V4Mo3Co [P4/mmm] / PBEsol / lattice constant a: 3.013 Å / lattice constant c: 11.85 Å
Hf3Ir [Pm-3n] / r2SCAN / lattice constant a: 5.339 Å / density: 15.88 g/cm³ / mean distance to the nearest neighbour: 2.748 Å / mean distance from Ir to its 12 nearest neighbours: 2.985 Å
Sc4N2Te3 [Pnma], Cl(Te) defect (4-fold site), 1/12 substitution / r2SCAN / lattice constant a: 6.806 Å / lattice constant b: 11.18 Å / lattice constant c: 10.56 Å / mean distance from the doped site to its 4 nearest neighbours: 2.854 Å / change in volume per atom: -1.536 %
Y2NiF8 [C2/m] / HSE06 / lattice constant a: 9.429 Å / lattice constant b: 7.050 Å / lattice constant c: 4.594 Å / density: 4.460 g/cm³ / mean distance to the nearest neighbour: 2.058 Å / β of the conventional cell: 108.7 °
VMoP2 [P-3m1] / r2SCAN / lattice constant a: 3.174 Å / lattice constant c: 6.331 Å
FrLuS2 [P6_3/mmc] / HSE06 / lattice constant a: 4.036 Å / lattice constant c: 16.29 Å / density: 6.680 g/cm³ / mean distance to the nearest neighbour: 2.931 Å / shortest distance between two atoms: 2.734 Å
Ni5GaSe2, sheet / r2SCAN / lattice constant a: 3.557 Å / height between the outermost atoms: 6.483 Å
La2IrPt3Si4 [P-4m2], Pd(Pt) defect (4-fold site), 1/12 substitution / r2SCAN / lattice constant a: 4.243 Å / lattice constant c: 10.02 Å / mean distance from the doped site to its 4 nearest neighbours: 2.485 Å / change in volume per atom: 0.242 %
TiPtS4 [P-3m1] / rev-vdW-DF2 / lattice constant a: 3.491 Å / lattice constant c: 10.74 Å
Li2O [Fm-3m], Be substituting for Li, 1 in 32 / r2SCAN / lattice constant a: 4.574 Å / mean distance from the doped site to its 4 nearest neighbours: 1.736 Å / change in volume per atom: 0.049 %
CaCuBi2 [P4/nmm] / r2SCAN / lattice constant a: 4.543 Å / lattice constant c: 10.01 Å
β-MgMoO4 [C2/m], Ti substituting for Mo (site 1 of 2), 1 in 4 / HSE06 / lattice constant a: 10.52 Å / lattice constant b: 9.245 Å / lattice constant c: 6.972 Å / mean distance from the doped site to its 4 nearest neighbours: 1.817 Å / change in volume per atom: 0.282 %
stannite-type Cu2ZnGeTe4, Rh(Zn) defect, 1/5 substitution / r2SCAN / lattice constant a: 6.017 Å / lattice constant c: 11.96 Å / mean distance from the doped site to its 4 nearest neighbours: 2.550 Å / change in volume per atom: -0.617 %
Ta7Se12 [C2/m], P(Se) defect (site 2 of 4), 1/24 substitution / r²SCAN+D3(BJ) / lattice constant a: 5.954 Å / lattice constant b: 10.31 Å / lattice constant c: 13.04 Å / mean distance from the doped site to its 4 nearest neighbours: 2.483 Å / change in volume per atom: -0.342 %
HfSbTe [Immm] / r2SCAN / lattice constant a: 3.904 Å / lattice constant b: 5.778 Å / lattice constant c: 13.53 Å / density: 9.310 g/cm³ / mean distance to the nearest neighbour: 2.895 Å / shortest distance between two atoms: 2.817 Å
Sc4IrPt2Zn [R-3m] / r2SCAN / lattice constant a: 4.622 Å / lattice constant c: 22.78 Å
B1 InN, Mg(In) defect, 1/16 substitution / r2SCAN / lattice constant a: 4.646 Å / mean distance from the doped site to its 6 nearest neighbours: 2.324 Å / change in volume per atom: -1.030 %
UFe2Si2 [I4/mmm] / PBEsol / lattice constant a: 3.903 Å / lattice constant c: 9.153 Å; vs experiment: a = 3.951, c = 9.53 Å (ThCr2Si2 type)
Sr2Rh4AgSb3 [P-4m2] / r2SCAN / lattice constant a: 4.441 Å / lattice constant c: 10.93 Å
Au2Cu2Sn [P4/mbm] / r2SCAN / lattice constant a: 6.989 Å / lattice constant c: 3.361 Å
In3Au4Sb3Bi2 [Cm], Ge(Bi) defect (next to 4 Au and 6 Sb), 1/6 substitution / PBEsol / lattice constant a: 8.184 Å / lattice constant b: 4.702 Å / lattice constant c: 15.94 Å / mean distance from the doped site to its 10 nearest neighbours: 3.121 Å / change in volume per atom: -1.470 %
La3Zn2Ga [Cmmm] / r2SCAN / lattice constant a: 5.309 Å / lattice constant b: 15.98 Å / lattice constant c: 3.770 Å
Nb3Ni [Pm-3n] / r2SCAN / lattice constant a: 5.070 Å
In4P2AsSb [Amm2], Si(As) defect (site 2 of 2), 1/4 substitution / r2SCAN / lattice constant a: 4.307 Å / lattice constant b: 8.578 Å / lattice constant c: 24.71 Å / mean distance from the doped site to its 4 nearest neighbours: 2.584 Å / change in volume per atom: -0.271 %
TiSi5C6 [R3], Nb(Ti) defect, 1/4 substitution / r2SCAN / lattice constant a: 5.454 Å / lattice constant c: 15.10 Å / mean distance from the doped site to its 4 nearest neighbours: 2.073 Å / change in volume per atom: 0.316 %
BaNi4O8 [R-3m], W(Ni) defect (site 1 of 2), doped with 25% tungsten / r2SCAN / lattice constant a: 5.857 Å / lattice constant c: 18.75 Å / mean distance from the doped site to its 6 nearest neighbours: 1.929 Å / change in volume per atom: 5.164 %
In5GaSb6 [P1] / PBEsol / lattice constant a: 6.468 Å / lattice constant b: 7.906 Å / lattice constant c: 9.100 Å
Mg2CdZn3S6 [Cm] / r2SCAN / lattice constant a: 20.55 Å / lattice constant b: 3.924 Å / lattice constant c: 6.402 Å
HfZrAu2Ge4 [P4mm], Al(Ge) defect (next to 4 Au and 4 Hf), 1/16 substitution / r2SCAN / lattice constant a: 3.924 Å / lattice constant c: 9.352 Å / mean distance from the doped site to its 8 nearest neighbours: 2.802 Å / change in volume per atom: 0.118 %
Mg2Pd3Sb, slab cut parallel to the (11-20) plane, ~9 Å thick, indexed on the ordered crystal's axes / PBEsol / lattice constant a: 5.518 Å / lattice constant b: 7.846 Å / mean distance to the nearest neighbour: 2.674 Å / height between the outermost atoms: 7.021 Å
Ga3Al4As2Sb5 [P1] / r2SCAN / lattice constant a: 4.266 Å / lattice constant b: 7.377 Å / lattice constant c: 12.76 Å
δ-Pd2Al3, Sb(Pd) defect, 1/12 substitution / r2SCAN (remark: doubtful: the k-mesh, or the interpolation on it, may be too coarse) / lattice constant a: 4.275 Å / lattice constant c: 5.173 Å